Simulation summary

Q: What does HSE give for monoclinic In2Al4PSb5 (#8)?
A: The calculated VBM–CBM gap is 1.03 eV.

Q: What does HSE06@PBE give for AlN (P63/mmc)?
A: The calculated VBM–CBM gap is 3.01 eV.
Experiment gives AlN (hexagonal, P63mc) a band gap of 6.28 eV (0 K).

Task: estimate the r²SCAN result for orthorhombic TiAg6Al5 (#65).
Answer: volume per atom 16.5 Å^3/atom

Q: What does MACE-MPA-0 (machine-learned potential) give for tetragonal Mn8Ga (#139)?
A: The lowest ω_opt(Γ) (< 0 if imaginary) is 95.08 cm^-1.

Q: What does r²SCAN give for anatase (TiO2) (+2.25% shear deformation between [001] and [100])?
A: The electron band mass is 0.63 m₀.
When unstrained TiO2 (anatase, I41/amd) is measured, the electron mass is 1 m_e (approximate).

Q: What does r²SCAN give for trigonal InAl2NAs2 (#156)?
A: The volume per atom is 20.0 Å^3/atom.

Q: What does vdW-DF-C09 give for orthorhombic Pb2HgS3 (#71)?
A: The ΔHf is -0.58 eV per atom.

Task: estimate the PET-OMat-S (machine-learned potential) result for tetragonal Ti3Ni2Zn (#123) (+2.25% shear deformation between [001] and [110]).
Answer: elastic strain energy 1.240 meV per atom and shear stress τ 1.240 GPa

Q: What does PET-OMat-S+D3(BJ) (machine-learned potential) give for rhombohedral In4BNP4 (#160) (under uniaxial strain of -1.2% in the [0001] direction)?
A: The elastic strain energy is 1.357 meV per atom and the applied uniaxial stress (σ > 0 for tension) is -1.796 GPa.

Q: What does GGA-PBEsol give for orthorhombic Ba3SrNi4O8 (#44)?
A: The volume per atom is 15.0 Å^3/atom.

Task: estimate the LDA result for tetragonal MgNi2Al (#123) (remark: without LO-TO splitting).
Answer: highest Γ-point phonon frequency 346 cm^-1

Q: What does HSE give for BTe (Fmm2) (remark: doubtful)?
A: The electron band mass is 0.36 m₀.